First-principles data

We ran PBEsol on Na2ThP2 [P-3m1] and found that its elastic constant C33 is 60.77 GPa, its elastic constant C44 is 30.25 GPa, its Poisson's ratio (Hill average) is 0.240, its longitudinal speed of sound in a polycrystal is 4.409 km/s, its transverse speed of sound in a polycrystal is 2.580 km/s and its elastic Debye temperature is 295.1 K.
We ran r2SCAN on CaLaPTe [R3m] and found that its elastic constant C13 is 34.62 GPa, its elastic constant C33 is 85.92 GPa, its elastic constant C44 is 38.53 GPa, its Poisson's ratio (Hill average) is 0.241, its longitudinal speed of sound in a polycrystal is 4.599 km/s and its transverse speed of sound in a polycrystal is 2.687 km/s.
When Hf5ZrSe8 [P1] (+1% uniaxial strain along [001]) is calculated with PET-MAD-S 1.6 (machine-learned potential), the volume is 22.1 Å³/atom.
We ran MACE-MPA-0 (machine-learned potential) on Ba4Ti3O10 [I4/mmm] and found that its formation energy is -3.17 eV/atom.
When PdCoPt2 [P4/mmm] is calculated with WC, the theoretical band gap is 0.00 eV.
We ran revTPSS on HfZrC2 [P-6m2] and found that its density of states within about 0.4 eV of the Fermi level is 0.183 states/eV per atom.
We ran SevenNet-0 (machine-learned potential) on LaErCu2Si2 [P-3m1] and found that its lowest optical phonon at the zone centre (negative if imaginary) is 70.95 cm⁻¹.
We ran r2SCAN on Pb4CdS5 [R-3m] (remark: doubtful) and found that its mean electron effective mass is 0.28 m_e.
When ZnFe2CrO6 [R3] is calculated with TM (remark: doubtful: it includes the strain energy of another functional's geometry), the formation energy is -1.53 eV/atom.
When MgZn6S6Se [R3m] (+1% biaxial strain in the (0001) plane) is calculated with HSE06, the theoretical smallest direct gap is 2.789 eV.
We ran SCAN0 on HHgOF [Pmn2_1] (on the lattice of HCdOF) and found that its theoretical band gap is 2.60 eV.
We ran PBEsol+DMFT on Co2B [I4/mcm] (at 5 GPa) and found that its largest lasting moment of a d shell in the paramagnet is 0.438 μB, its largest instantaneous moment of a d shell is 1.485 μB and its mass enhancement of the quasiparticles is 1.754.
When ordered Sn0.5Ge0.5Pb2 [Cm] (at 4 GPa) is calculated with HSE06, the theoretical band gap is 0.00 eV.
We ran LDA on Mg8SeTe7 [Pmm2] and found that its hole mass (harmonic mean over directions) is 0.407 m_e.
When AgIn4 [I41/a] is calculated with PET-OMat-S (machine-learned potential), the volume is 25.7 Å³/atom.
When Ag7Cu3 [C2/m] is calculated with r2SCAN, the formation energy is 0.06 eV/atom.